| Compound | Space group | System | Method | Remark | Result |
|---|---|---|---|---|---|
| Cl solute at the (21-31) twin boundary in hexagonal close-packed Ru | - | solute on the Ru site 1.3 Å away from the interface plane, boundary area of 0.93 nm² per solute atom | r2SCAN | this method missed its lab check | E_seg relative to a substitutional site in bulk Ru (negative if bound) -1.74 eV |
| the gas-phase ligand exchange MoOF4 + BCl3 → MoOClF3 + BCl2F | - | - | transition-state theory with Eckart tunneling on ωB97M-V//ωB97X-D3(BJ) | not checked against measurements | log10 per-collision reaction probability (HPL, 100 °C) -6.7; log10 per-collision reaction probability (HPL, 200 °C) -6.4; log10 per-collision reaction probability (HPL, 300 °C) -6.2; log10 per-collision reaction probability (HPL, 400 °C) -6.0 |
| F-covered monoclinic HfO2(-111), 18.3 F atoms/nm² | - | ligand transfer F* + B(OCH3)3 → OCH3* + BF(OCH3)2, which hands OCH3 to a top Hf atom (originally bonded to 5 F and 3 O), surface unit cell of 1.31 nm² | ωB97M-V//r2SCAN+rVV10 | r2SCAN+rVV10 missed its lab check on barriers; a higher saddle may lie on the way; other bonds change too; the barrier may be largely the molecule's release from another site; the starting site has a lower form; the surface is metastable, as it has a lower form | backward barrier from the adsorbed product state 0.60 eV |
| Al2O3 on GaN(0001) | - | O atom (bonded to 3 Al at 1.75 to 1.82 Å; 2.6 Å from the defect's centre; 3.3 Å into the amorphous Al2O3 from the interface at the N face (000-1) of GaN) at interstitial H (charge -1; 3.2 Å into the amorphous Al2O3 from the interface at the N face (000-1) of GaN) in a stack | PBEsol ΔSCF on HSE06 geometries | atoms' shifts narrowly missed their lab check; one small model of the interface; the glass has partly ordered; includes a wider rearrangement of the stack | O 1s binding energy shift relative to the average inside the defect-free amorphous Al2O3 -0.93 eV; initial-state contribution to the O 1s core-level shift relative to the mean line position inside defect-free amorphous Al2O3 -0.94 eV; core-hole screening part of the oxygen 1s XPS peak shift from the mean position inside the defect-free amorphous Al2O3 layer 0.01 eV |
| clean nickel (111) surface | - | ordered monolayer of the amine C12H27N (R-NH2 → RNH2*, R = dodecyl), Γ = 5.5 molecules nm⁻², 2/cell | rev-vdW-DF2 | not checked against measurements; uncertain by about 0.2 μB | spin moment of the ferromagnetic slab after coating minus that before -0.2 μB per molecule |
| wet chemical oxidation of the Si-Si bond in silicon (cluster model Si(SiH3)F2-SiH3) by aqueous HO2⁻ | - | multistep oxidation, 1 extra explicit water, 1 M etchant | B3LYP-D4/C-PCM | this method missed its lab check; with so few waters the barrier may be far off | Gibbs free energy at 25 °C of the upper point relative to the lower point (points taken from the ωB97M-V barrier) 14.4 kJ/mol |
| F-covered GaN(0001) having three F atoms for each four uppermost Ga | - | reaction Ga* + F* + HCOOH(g) → Ga(HCOO)* + HF(g) at a top Ga atom (originally bonded to 3 N and 3 F), surface unit cell of 1.40 nm² | ωB97M-V//r2SCAN+rVV10 | not checked against measurements; the polar slab has an unscreened field | reaction energy of the ligand's uptake -1.43 eV |
| decomposition of surface-bound MoOCl4 to surface-bound MoOCl3 and Cl on Mo(321) already carrying 7.2 Cl adatoms per nm² | - | 1.11 nm² surface supercell | r2SCAN+rVV10//rev-vdW-DF2 | the same calculation in rev-vdW-DF2 missed its lab check on clean surfaces' barriers; the saddle has no imaginary mode on a rigid slab; the layer rearranges into a higher form than its reference, and a lower one may exist | ΔETS relative to the clean surface (gas-phase reference for both) 4.21 eV |
| non-crystalline In-Zn oxide of metal composition In:Zn = 1:2 | - | O atom (bonded to 2 In and 2 Zn; 3.35 Å from the defect) at an O vacancy with one H 2.6 Å away (charge -1; as H on metal; the missing O was bonded to 2 In and 1 Zn; the metals nearest to the vacant site are Zn at 1.7 Å, In at 1.7 Å, In at 1.9 Å, In at 3.2 Å and Zn at 3.7 Å) | r2SCAN | not checked against measurements; a learned potential made the glass; metals trap two of the electrons, and in HSE06 such forms are almost never as stable as charge +1; without the cell's charged background, about 0.2 eV higher per unit of positive charge; with the core hole its sign may differ | initial-state ΔBE(O 1s) vs. the O mean in the defect-free film 0.29 eV; ΔEB(O 1s, initial state) with respect to the same site in the defect-free cell 0.19 eV |
| cubic AlNb3 | Pm-3n | freestanding [100]-oriented nanowire, 0.42 nm in diameter,, periodic AlNb3 cell of 4 atoms, current parallel to the wire, at 300 K | r2SCAN | not checked against measurements; gapped, so only thermal carriers conduct and the value is very unsure; another spin state competes | G_ball 0.0008 G₀; ballistic conductance normalised to cross-sectional area 0.0005 ×10¹⁵ S/m²; specific ballistic conductance (G/A) divided by its bulk value 0.0005; CRTA conductivity divided by the bulk value at identical τ 0.0003 |
| MoSi2 | P6222 | C40 structure, in tension along [10-10], other stresses relaxed | RPBE | treated as a metal, though r2SCAN gives it a small gap | true tensile stress σ at ε = 13.9% 22.4 GPa; true tensile stress σ at ε = 15% 22.3 GPa; true tensile stress σ at ε = 16.2% 21.8 GPa; true tensile stress σ at ε = 17.5% 20.6 GPa |
| β-Ga2O3 (010) surface without adsorbates | - | N atom (in H8NSi3; bonded to 3 Si, and to Ga of the surface) of reacted trisilylamine (split into H8NSi3 (on Ga and O) and H (on Ga)), 0.73 nm⁻² coverage | r2SCAN+rVV10 | the surface is metastable, as it has a lower form; other products may be lower | minimum bond distance r_min(N–Si) 1.78 Å; longest N–Si bond 1.84 Å; distance from adsorbate N to the bonded surface Ga atom 2.10 Å; vertical position with respect to the top non-H surface atom prior to adsorption 1.7 Å |
| non-crystalline Ga-Zn oxide of metal composition Ga:Zn = 5:1 | - | H atom (of a hydroxyl; nearest O at 0.990 and 2.52 Å; its O has Ga at 1.88 Å (which has 5 O), Ga at 2.09 Å (5 O)) at interstitial H (charge -1; as a hydroxyl; nearest metals Zn at 2.3 Å, Ga at 2.3 Å, Ga at 2.4 Å, Ga at 2.7 Å and Ga at 3.0 Å) | HSE06 on r2SCAN geometries | such values missed their lab check, which had only other elements; a learned potential made the glass; metals trap two of the electrons; includes a lasting rearrangement of the glass | quadrupolar coupling C_Q(²H) 0.228 MHz; quadrupolar asymmetry parameter ηQ 0.07 |
| α-cristobalite SiO2(101) surface with 4.9 single silanol groups per nm² | - | band of the C-C stretch of CH bonded to two C and Hf (mixed with the bend of CH bonded to two C and Hf; the higher in wavenumber of 2 such; 4 modes per cell) at the reacting site before the step O-Hf(C5H5)2Cl* + H2O → O-Hf(C5H5)2(OH)* + HCl (earlier: HfCp2Cl2 binds at O-H and loses Cl as HCl), 1.6 nm² supercell | PBEsol | - | bond length averaged over the stretching bonds 1.418 Å |
| elementary step CHC* + * → C2* + H* on Rh(100) | - | - | r2SCAN+rVV10//rev-vdW-DF2 | the same calculation in rev-vdW-DF2 missed its lab check | forward barrier Ea,fwd, referenced to the adsorbed reactant 1.49 eV |
| non-crystalline In–Ga–Zn oxide with [In]:[Ga]:[Zn] = 2:1:2 | - | O atom (bonded to 1 In, 1 Ga and 1 Zn; 3.21 Å from the defect) at an O vacancy (charge 0; the missing O was bonded to 1 In, 1 Ga and 1 Zn; nearest metals Ga at 1.6 Å, In at 1.6 Å, Zn at 2.0 Å, In at 3.3 Å and Zn at 3.4 Å) | r2SCAN | not checked against measurements; a learned potential made the glass; with the core hole its sign may differ | initial-state ΔBE(O 1s) vs. the O mean in the defect-free film -0.33 eV; ΔEB(O 1s, initial state) with respect to the same site in the defect-free cell -0.12 eV |
| amorphous In-Zn oxide (In:Zn = 1:1) | - | O atom (bonded to 2 In and 2 Zn at 2.00 to 2.45 Å), defect-free, quenched sample 7 | HSE06 on r2SCAN geometries | such values missed their lab check; a learned potential made the glass | ¹⁷O quadrupole coupling C_Q (eQV_zz/h) 5.48 MHz |
| surface obtained by adding 5.6 Cl atoms per nm² to bare Cu(110) | - | recoil ejection of Cl from the surface, single trajectory, topmost Cl bonded to 2 Cu atoms of the slab and given 4.052 eV of kinetic energy along the outward normal, 0.72 nm² supercell, T = 0 K | r2SCAN molecular dynamics | - | ΔE_pot at 13.05 fs 0.88 eV; ΔE_pot at 24.71 fs 1.79 eV; ΔE_pot at 42.17 fs 2.63 eV; ΔE_pot at 64.97 fs 3.18 eV; ΔE_pot at 87.19 fs 3.34 eV |
| gaseous ScCl(NEt2) | - | name: chloro(diethylamido)scandium | ωB97M-V//ωB97X-D3(BJ) | not checked against measurements | adiabatic IP 5.73 eV |
| gas-phase ligand exchange Ni(Me-amd)2 + BH3 → NiH(Me-amd) + BH2N(C(CH3)(NCH3))(CH3) | - | Me-amd: N,N'-dimethylacetamidinate | ωB97X-D3(BJ) | - | new Ni–H bond length in the first product 1.54 Å; Ni–H Mayer bond order in the first product (new bond) 0.98; Hirshfeld stockholder charge on the first product's nickel atom 0.29 e; r_B–N (new bond in product 2) 1.60 Å; Mayer's bond order for the new boron-nitrogen bond in the second-listed product 1.62; q_Hirshfeld(B) in product 2 0.03 e |
| non-crystalline In–Ga–Zn oxide with [In]:[Ga]:[Zn] = 2:3:1 | - | O atom (neighbours Ga at 1.98 Å (which has 4 O), In at 2.16 Å (6 O), In at 2.33 Å (5 O), In at 2.56 Å (6 O); 2.78 Å from the defect) at interstitial H (charge -1; as H on metal; nearest metals Ga at 1.7 Å, In at 2.2 Å, Ga at 2.8 Å, Zn at 2.9 Å and In at 3.0 Å) | HSE06 ΔSCF on r2SCAN geometries | not checked against measurements; a learned potential made the glass; usually not the lowest form at this charge; includes a lasting rearrangement of the glass; without the cell's charged background, about 0.2 eV higher per unit of positive charge | O 1s XPS binding energy shift vs. the mean over O atoms in the defect-free film -0.37 eV |
| C | Fd-3m | Sn on C's site next to interstitial H, net spin 0 μB at charge +1 and 1 μB at charge 0 | DD-r2SCAN | the pair isn't bound at some charges; such values missed their lab check | vertical transition energy for radiative electron capture, initial charge state +1 1.96 eV; vertical absorption energy for exciting an electron from the defect at charge 0 to the conduction band 4.46 eV; classical (Franck-Condon) emission energy for radiative hole capture at charge 0 1.12 eV; optical ionization energy (vertical) for hole detrapping from charge +1 3.62 eV |
| monolayer of MoS2, then modified (S replaced by 2 O: 5.7 per nm²) | - | recoil ejection of SO3 from the surface, kick along the outward normal to the group SO3 as a whole with ligands that it shared with its neighbours, which has 1 S-O and 1 O-Mo bonds to the surface and whose S lies 0.71 Å below the highest atom, 1.40 nm² cell at 0 K | RPBE on r2SCAN geometries | not checked against measurements | unrelaxed removal energy of neutral SO3 (all atoms fixed) 1.91 eV |
| monoclinic ZrO2 | P21/c | Cl on O's site next to Sc on Zr's site, charge 0, on the O site with 3 Zr at 2.05 to 2.16 Å, atom: Sc with 6 O at 2.03 to 2.56 Å and 1 Cl at 2.39 Å, part of the defect | PBEsol ΔSCF on r2SCAN geometries | such values missed their lab check, which had only other elements | ΔEB(Sc 2p) relative to Sc_Zr (q = -1) 0.10 eV |